Calculated properties

formula; case; theory; remark; result
clean GaN(10-10) surface; ordered monolayer of the alcohol C10H5F17O (R-OH → RO* + H*, R = 1H,1H,2H,2H-perfluorodecyl, H* on a surface anion), packing density 2.43 molecules/nm², 2 per supercell; r2SCAN+rVV10 on rev-vdW-DF2 geometries; "this kind of calculation missed its lab check; such changes were mostly too negative"; work function change upon coating (vacuum level shift, no band bending) -0.05 eV
(110) face of bare niobium; ordered monolayer of the carboxylic acid C5H10O2 (R-COOH → RCOO* + ½ H2, R = butyl), packing density 5.21 molecules/nm², 2 per supercell; r2SCAN+rVV10 on rev-vdW-DF2 geometries; "this kind of calculation missed its lab check; such changes were mostly too negative; a carboxylate has bent over, and binds through its carbon too"; work function shift relative to the uncoated surface -1.28 eV
clean AlN(10-10) surface; ordered monolayer of the phosphonic acid C6H7O3P (R-PO(OH)2 → RPO3H* + H*, R = phenyl, H* on a surface anion), packing density 3.24 molecules/nm², 1 per supercell; optB88-vdW on rev-vdW-DF2 geometries; "this kind of calculation missed its lab check; such changes were mostly too negative; protons moved, so the layer isn't quite the equation's product"; work function change upon coating (vacuum level shift, no band bending) 0.69 eV
bare monoclinic ZrO2(001); ordered monolayer of the alcohol C8H18O (R-OH → RO* + H*, R = octyl, H* on a surface anion), 3.73 molecules per nm², 1 per cell; BEEF-vdW on rev-vdW-DF2 geometries; "this kind of calculation missed its lab check; such changes were mostly too negative; the surface may rebuild to a lower form"; work function change upon coating (vacuum level shift, no band bending) -1.10 eV
(111) face of bare aluminum; ordered monolayer of the carboxylic acid C8H8O2 (R-COOH → RCOO* + ½ H2, R = benzyl), packing density 4.15 molecules/nm², 2 per supercell; r2SCAN+rVV10 on rev-vdW-DF2 geometries; "this kind of calculation missed its lab check; such changes were mostly too negative; a thicker slab binds a little more weakly"; work function shift relative to the uncoated surface -1.37 eV
(110) face of bare tantalum; ordered monolayer of the phosphonic acid C2H7O3P (R-PO(OH)2 → RPO3H* + ½ H2, R = ethyl), packing density 4.35 molecules/nm², 1 per supercell; rev-vdW-DF2; "this kind of calculation missed its lab check; such changes were mostly too negative"; work function shift relative to the uncoated surface -2.57 eV
clean NiAl(110) surface; ordered monolayer of the thiol C11H24OS (R-SH → RS* + ½ H2, R = 11-hydroxyundecyl), packing density 4.33 molecules/nm², 1 per supercell; r2SCAN+rVV10 on rev-vdW-DF2 geometries; "this kind of calculation missed its lab check; such changes were mostly too negative"; work function shift relative to the uncoated surface -1.23 eV
clean RuO2(110) surface; ordered monolayer of the phosphonic acid C12H27O3P (R-PO(OH)2 → RPO3H* + H*, R = dodecyl, H* on a surface anion), packing density 5.1 molecules/nm², 2 per supercell; BEEF-vdW on rev-vdW-DF2 geometries; "this kind of calculation missed its lab check; r2SCAN+rVV10's magnetism here may be an artefact; such changes were mostly too negative; not every molecule is bonded to the surface; protons moved, so the layer isn't quite the equation's product; without spin, though the layer may be magnetic"; work function shift relative to the uncoated surface -0.61 eV
(111) face of bare iridium; ordered monolayer of the phosphonic acid C11H25O3P (R-PO(OH)2 → RPO3H* + ½ H2, R = undecyl), packing density 4.49 molecules/nm², 2 per supercell; r2SCAN+rVV10 on rev-vdW-DF2 geometries; "this kind of calculation missed its lab check; such changes were mostly too negative"; work function shift relative to the uncoated surface -2.10 eV
bare Ti(0001); ordered monolayer of the amine C10H6F17N (R-NH2 → RNH2*, R = 1H,1H,2H,2H-perfluorodecyl), 2.69 molecules per nm², 1 per cell; rev-vdW-DF2; "this kind of calculation missed its lab check; r2SCAN+rVV10's magnetism here may be an artefact; such changes were mostly too negative; without spin, though the layer may be magnetic"; work function shift relative to the uncoated surface -1.10 eV
bare Pd(111); ordered monolayer of the carboxylic acid C19H38O2 (R-COOH → RCOO* + ½ H2, R = octadecyl), 5.09 molecules per nm², 1 per cell; r2SCAN+rVV10 on rev-vdW-DF2 geometries; "this kind of calculation missed its lab check; r2SCAN+rVV10's magnetism here may be an artefact; such changes were mostly too negative"; work function shift relative to the uncoated surface -1.30 eV
clean (1-102) facet of α-phase Al2O3; ordered monolayer of the carboxylic acid C11H5F17O2 (R-COOH → RCOO* + H*, R = 1H,1H,2H,2H-perfluorodecyl, H* on a surface anion), packing density 3.08 molecules/nm², 3 per supercell; optB88-vdW on rev-vdW-DF2 geometries; "this kind of calculation missed its lab check; such changes were mostly too negative"; work function change upon coating (vacuum level shift, no band bending) -0.07 eV
bare θ-TaN(0001), ending in Ta; ordered monolayer of the carboxylic acid C11H5F17O2 (R-COOH → RCOO* + ½ H2, R = 1H,1H,2H,2H-perfluorodecyl), 3.84 molecules per nm², 2 per cell; optB88-vdW on rev-vdW-DF2 geometries; "this kind of calculation missed its lab check; such changes were mostly too negative; noisy by about 0.05 eV; a carboxylate has bent over, and binds through its carbon too"; work function shift relative to the uncoated surface -0.49 eV
(0001) face of bare rhenium; ordered monolayer of the amine C8H19N (R-NH2 → RNH2*, R = octyl), packing density 4.36 molecules/nm², 2 per supercell; r2SCAN+rVV10 on rev-vdW-DF2 geometries; "this kind of calculation missed its lab check; such changes were mostly too negative"; work function shift relative to the uncoated surface -2.99 eV
(111) face of bare rhodium; ordered monolayer of the thiol C11H24OS (R-SH → RS* + ½ H2, R = 11-hydroxyundecyl), packing density 5.36 molecules/nm², 1 per supercell; optB88-vdW on rev-vdW-DF2 geometries; "this kind of calculation missed its lab check; such changes were mostly too negative; noisy by about 0.05 eV"; work function shift relative to the uncoated surface -2.21 eV
(10-10) face of bare ruthenium; ordered monolayer of the thiol C8H18S (R-SH → RS* + ½ H2, R = octyl), packing density 3.49 molecules/nm², 2 per supercell; r2SCAN+rVV10 on rev-vdW-DF2 geometries; "this kind of calculation missed its lab check; such changes were mostly too negative"; work function shift relative to the uncoated surface -0.84 eV
clean TiN(100) surface; ordered monolayer of the carboxylic acid C7H5F9O2 (R-COOH → RCOO* + ½ H2, R = 1H,1H,2H,2H-perfluorohexyl), packing density 2.8 molecules/nm², 1 per supercell; rev-vdW-DF2; "this kind of calculation missed its lab check; such changes were mostly too negative"; work function shift relative to the uncoated surface 0.74 eV
(111) face of bare nickel; ordered monolayer of the alkyne C8H6 (R-C≡CH → RCC* + ½ H2, R = phenyl), packing density 4.81 molecules/nm², 2 per supercell; rev-vdW-DF2; "this kind of calculation missed its lab check; such changes were mostly too negative"; work function shift relative to the uncoated surface -1.45 eV
(110) face of bare molybdenum; ordered monolayer of the carboxylic acid C7H5F9O2 (R-COOH → RCOO* + ½ H2, R = 1H,1H,2H,2H-perfluorohexyl), packing density 3.58 molecules/nm², 1 per supercell; r2SCAN+rVV10 on rev-vdW-DF2 geometries; "this kind of calculation missed its lab check; such changes were mostly too negative; a carboxylate has bent over, and binds through its carbon too"; work function shift relative to the uncoated surface 0.74 eV
rutile SnO2, clean (110) surface; ordered monolayer of the carboxylic acid C13H23F3O2 (R-COOH → RCOO* + H*, R = 12,12,12-trifluorododecyl, H* on a surface anion), packing density 3.11 molecules/nm², 2 per supercell; optB88-vdW on rev-vdW-DF2 geometries; "this kind of calculation missed its lab check; sensitive to the slab's thickness; such changes were mostly too negative"; work function change upon coating (vacuum level shift, no band bending) -0.98 eV
bare Co(0001); ordered monolayer of the thiol C6H5F9S (R-SH → RS* + ½ H2, R = 1H,1H,2H,2H-perfluorohexyl), 3.17 molecules per nm², 1 per cell; rev-vdW-DF2; "this kind of calculation missed its lab check; such changes were mostly too negative"; work function shift relative to the uncoated surface -0.71 eV
bare (001) surface of the monoclinic polymorph of HfO2; ordered monolayer of the phosphonic acid C11H23O3P (R-PO(OH)2 → RPO3H* + H*, R = undec-10-enyl, H* on a surface anion), packing density 3.79 molecules/nm², 1 per supercell; r2SCAN+rVV10 on rev-vdW-DF2 geometries; "this kind of calculation missed its lab check; such changes were mostly too negative; the surface may rebuild to a lower form; includes a rearrangement of the surface"; work function change upon coating (vacuum level shift, no band bending) -1.26 eV
(111) face of bare silver; ordered monolayer of the phosphonic acid C18H39O3P (R-PO(OH)2 → RPO3* + H2, R = octadecyl), packing density 3.97 molecules/nm², 2 per supercell; r2SCAN+rVV10 on rev-vdW-DF2 geometries; "this kind of calculation missed its lab check; such changes were mostly too negative"; work function shift relative to the uncoated surface 0.61 eV
(110) face of bare copper; ordered monolayer of the carboxylic acid C7H6O2 (R-COOH → RCOO* + ½ H2, R = phenyl), packing density 4.46 molecules/nm², 2 per supercell; r2SCAN+rVV10 on rev-vdW-DF2 geometries; "this kind of calculation missed its lab check; such changes were mostly too negative; a thicker slab binds a little more weakly"; work function shift relative to the uncoated surface -0.49 eV
(111) face of bare gold; ordered monolayer of the carboxylic acid C12H25NO2 (R-COOH → RCOO* + ½ H2, R = 11-aminoundecyl), packing density 5.49 molecules/nm², 2 per supercell; BEEF-vdW on rev-vdW-DF2 geometries; "this kind of calculation missed its lab check; such changes were mostly too negative; without the herringbone reconstruction"; work function shift relative to the uncoated surface -1.22 eV
clean MgO(100) surface; ordered monolayer of the alcohol C10H5F17O (R-OH → RO* + H*, R = 1H,1H,2H,2H-perfluorodecyl, H* on a surface anion), packing density 3.79 molecules/nm², 2 per supercell; BEEF-vdW on rev-vdW-DF2 geometries; "this kind of calculation missed its lab check; such changes were mostly too negative; protons moved, so the layer isn't quite the equation's product"; work function change upon coating (vacuum level shift, no band bending) 1.25 eV
TiO2(101) (anatase, clean surface); ordered monolayer of the carboxylic acid C13H23F3O2 (R-COOH → RCOO* + H*, R = 12,12,12-trifluorododecyl, H* on a surface anion), packing density 3.45 molecules/nm², 2 per supercell; r2SCAN+rVV10 on rev-vdW-DF2 geometries; "this kind of calculation missed its lab check; such changes were mostly too negative"; work function change upon coating (vacuum level shift, no band bending) -0.33 eV
(110) face of bare tungsten; ordered monolayer of the thiol C8H18S (R-SH → RS* + ½ H2, R = octyl), packing density 3.54 molecules/nm², 1 per supercell; rev-vdW-DF2; "this kind of calculation missed its lab check; such changes were mostly too negative"; work function shift relative to the uncoated surface -1.81 eV
bare RuAl(110); ordered monolayer of the phosphonic acid C6H7O3P (R-PO(OH)2 → RPO3H* + ½ H2, R = phenyl), 3.99 molecules per nm², 2 per cell; rev-vdW-DF2; "this kind of calculation missed its lab check; r2SCAN+rVV10's magnetism here may be an artefact; such changes were mostly too negative"; work function shift relative to the uncoated surface -1.70 eV
bare β-Ga2O3(010); ordered monolayer of the sulfonic acid C6H6O3S (R-SO3H → RSO3* + H*, R = phenyl, H* on a surface anion), 2.91 molecules per nm², 2 per cell; r2SCAN+rVV10 on rev-vdW-DF2 geometries; "this kind of calculation missed its lab check; such changes were mostly too negative"; work function change upon coating (vacuum level shift, no band bending) -0.82 eV
bare tetragonal SrTiO3(001), TiO2-ended; ordered monolayer of the carboxylic acid C19H38O2 (R-COOH → RCOO* + H*, R = octadecyl, H* on a surface anion), packing density 4.95 molecules/nm², 3 per supercell; r2SCAN+rVV10 on rev-vdW-DF2 geometries; "this kind of calculation missed its lab check; such changes were mostly too negative"; work function change upon coating (vacuum level shift, no band bending) -0.71 eV
uncoated beta-Mo2N(001); ordered monolayer of the phosphonic acid C12H27O3P (R-PO(OH)2 → RPO3H* + ½ H2, R = dodecyl), packing density 3.69 molecules/nm², 2 per supercell; optB88-vdW on rev-vdW-DF2 geometries; "this kind of calculation missed its lab check; r2SCAN+rVV10's magnetism here may be an artefact; such changes were mostly too negative; noisy by about 0.05 eV; protons moved, so the layer isn't quite the equation's product"; work function shift relative to the uncoated surface -1.13 eV